Within DFT (r2SCAN), UPt$_{5}$Cd$_{2}$ (space group P4/mmm) is found to have a ΔE$_{f}$ of -0.63 eV atom⁻¹.

Within DFT (r2SCAN), Zr$_{3}$Ir$_{2}$Au$_{3}$Cd (space group Cm) is found to have a ΔE$_{f}$ of -0.62 eV atom⁻¹.

WBe3 (space group P-3m1) was studied in DFT (r2SCAN), where its ΔE$_{f}$ equals -0.14 eV atom⁻¹.

Within DFT (r2SCAN), ThMgAl$_{44}$Si$_{14}$ (space group P4/m) is found to have a ΔE$_{f}$ of 0.14 eV atom⁻¹.

K$_{2}$Ca$_{2}$(SO$_{4}$)$_{3}$ (space group P2$_{1}$2$_{1}$2$_{1}$) was studied in DFT (r2SCAN), where its ΔE$_{f}$ equals -2.26 eV atom⁻¹.

ThSb$_{3}$N (space group P4/nmm) was studied in DFT-PBEsol, where its ΔE$_{f}$ equals -0.74 eV atom⁻¹.

Na$_{2}$AgSbS$_{4}$ (space group I$\bar{4}$) was studied in r2SCAN+rVV10, where its ΔE$_{f}$ equals -0.65 eV atom⁻¹.

PrSbTe (space group P4/nmm) was studied in DFT (r2SCAN), where its ΔE$_{f}$ equals -1.38 eV atom⁻¹.

Pd5Si2 (space group C2/c) was studied in DFT (r2SCAN), where its ΔE$_{f}$ equals -0.60 eV atom⁻¹.

Within DFT (r2SCAN), double perovskite Sr$_{2}$CoNbO$_{6}$ (space group Fm$\bar{3}$m) is found to have a ΔE$_{f}$ of -2.77 eV atom⁻¹.

Mg8GaTe6Se3 (space group P1) was studied in HSEsol, where its ΔE$_{f}$ equals -1.01 eV atom⁻¹.

Within DFT (r2SCAN), Sc2ZrPb3B4 (space group P-6m2) is found to have a ΔE$_{f}$ of -0.60 eV atom⁻¹.

Within r2SCAN+rVV10, Li$_{4}$CdZnIn$_{4}$Se$_{4}$S$_{6}$ (space group P2$_{1}$/m) is found to have a ΔE$_{f}$ of -1.01 eV atom⁻¹.

Within HSE06+D3, HgMo2Te4 (space group R-3m) is found to have a ΔE$_{f}$ of -0.27 eV atom⁻¹.

Within DFT (r2SCAN), Na$_{26}$Li$_{2}$Mg$_{24}$RhBi$_{25}$ (space group P2) is found to have a ΔE$_{f}$ of -0.49 eV atom⁻¹.

Within r2SCAN+U, Ba$_{2}$CaCrO$_{6}$ (space group Ima2) is found to have a ΔE$_{f}$ of -2.68 eV atom⁻¹.

LaNiO3 (space group R-3) was studied in DFT (r2SCAN), where its ΔE$_{f}$ equals -2.44 eV atom⁻¹.

Within DFT (r2SCAN), MgO (space group P6$_{3}$/mmc) is found to have a ΔE$_{f}$ of -2.89 eV atom⁻¹. When MgO (phase not stated) is measured, the formation enthalpy is -146.1 kcal/mol, or -3.168 eV/atom (291 K, possibly amorphous, state uncertain).

Within hybrid DFT (HSE06), Mg10Ni5Sc4O21 (space group C2/m) is found to have a ΔE$_{f}$ of -2.67 eV atom⁻¹.

Within r2SCAN+U+rVV10, CuMg(OH)$_{4}$ (space group C2/c) is found to have a ΔE$_{f}$ of -1.42 eV atom⁻¹.

Within DFT (r2SCAN), Sc$_{2}$Ti$_{8}$C$_{9}$ (space group C2/m) is found to have a ΔE$_{f}$ of -0.91 eV atom⁻¹.

Within DFT (r2SCAN), NaCaAu$_{2}$As$_{2}$ (space group P$\bar{6}$m2) is found to have a ΔE$_{f}$ of -0.68 eV atom⁻¹.

thortveitite-type Zn$_{2}$V$_{2}$O$_{7}$ was studied in r2SCANh, where its ΔE$_{f}$ equals -2.24 eV atom⁻¹.

CaY$_{3}$ZnInSe$_{8}$ (space group R3m) was studied in r2SCAN+rVV10, where its ΔE$_{f}$ equals -1.69 eV atom⁻¹.